| compound | case | theory | remark | result |
|---|---|---|---|---|
| shorted capacitor of polar (Pca21) Hf0.5Zr0.5O2 (001) on Ti-ended TiN(111) and under W(110) | 8 cation planes thick, ordered alloy, rock-salt TiN and bcc W strained to fit the film, abrupt single-domain model, polarization counted from cubic fluorite, polarized toward the top interface, at the interface that the polarization points away from | r2SCAN+rVV10 | not checked against measurements | areal density of contacts from the film's O to the electrode's Ti 22.7 per nm²; shortest length of contacts from the film's O to the electrode's Ti 2.07 Å; mean length of contacts from the film's O to the electrode's Ti 2.15 Å; areal density of contacts from the film's Zr to the electrode's Ti 12.6 per nm²; shortest length of contacts from the film's Zr to the electrode's Ti 2.94 Å; mean length of contacts from the film's Zr to the electrode's Ti 3.44 Å |
| a shorted capacitor of polar (Pca21) Hf0.5Zr0.5O2 (001) between Ti-ended TiN(111) electrodes | 4 cation planes thick, ordered alloy, rock-salt TiN strained to fit the film, abrupt single-domain model, polarization counted from cubic fluorite, polarity named as it started, at the interface that the polarization points away from | r2SCAN+rVV10 | not checked against measurements; the film didn't stay uniform, so its phase and any polarization are only the starting ones; the film reconstructed here | areal density of contacts from the film's O to the electrode's Ti 22.7 per nm²; shortest length of contacts from the film's O to the electrode's Ti 2.07 Å; mean length of contacts from the film's O to the electrode's Ti 2.16 Å; areal density of contacts from the film's Zr to the electrode's Ti 13.9 per nm²; shortest length of contacts from the film's Zr to the electrode's Ti 2.85 Å; mean length of contacts from the film's Zr to the electrode's Ti 3.45 Å |
| short-circuited TiN(001)/BaTiO$_3$(001)/TiN(001) heterostructure with BaTiO$_3$ in the tetragonal P4mm phase | 17 cation planes thick, ending in BaO, rock-salt TiN strained to fit the film, abrupt single-domain model, at the interface that the polarization points away from | r2SCAN+rVV10 | not checked against measurements; the electrode is strained by up to 6.1% | areal density of contacts from the film's O to the electrode's Ti 6.4 per nm²; shortest length of contacts from the film's O to the electrode's Ti 1.81 Å; mean length of contacts from the film's O to the electrode's Ti 1.81 Å; areal density of contacts from the film's Ba to the electrode's Ti 31.8 per nm²; shortest length of contacts from the film's Ba to the electrode's Ti 3.27 Å; mean length of contacts from the film's Ba to the electrode's Ti 3.62 Å |
| a shorted capacitor of tetragonal (P4mm) PbTiO3 (001) between TiN(001) electrodes | 17 cation planes thick, ending in TiO2, rock-salt TiN strained to fit the film, abrupt single-domain model, at the interface that the polarization points toward | r2SCAN+rVV10 | not checked against measurements; the electrode is strained by up to 8.1% | areal density of contacts from the film's O to the electrode's Ti 13.3 per nm²; shortest length of contacts from the film's O to the electrode's Ti 2.04 Å; mean length of contacts from the film's O to the electrode's Ti 2.04 Å; areal density of contacts from the film's Ti to the electrode's N 6.6 per nm²; shortest length of contacts from the film's Ti to the electrode's N 2.09 Å; mean length of contacts from the film's Ti to the electrode's N 2.09 Å |